Formula	System	Functional	Remark	Energy of the heaped or upright form less the flat-lying form [eV]
a 2-atom Mo cluster on α-cristobalite SiO2(101) with 4.9 NH2 per nm²	unreacted with the surface	rev-vdW-DF2	the same calculation in r2SCAN+rVV10 missed its lab check; may include a change of the surface itself; the surface is metastable, as it has a lower form	-0.03
Al_6 cluster on the clean Ti-terminated TiN(111) surface	no chemical reaction with the support	GGA-PBEsol	the same calculation in r2SCAN+rVV10 missed its lab check; a larger cell may hold a lower, longer shape; the slab's magnetism may be an artefact	1.15
Cu_4 on clean InP(110)	no chemical reaction with the support	rev-vdW-DF2	the same calculation in r2SCAN+rVV10 missed its lab check; an atom lies within the surface; rests on an intact structure that is metastable against reacting with the surface	-0.35
Rh_3 on one layer of hexagonal BN (h-BN)	no chemical reaction with the support	rev-vdW-DF2	the same calculation in r2SCAN+rVV10 missed its lab check	-0.33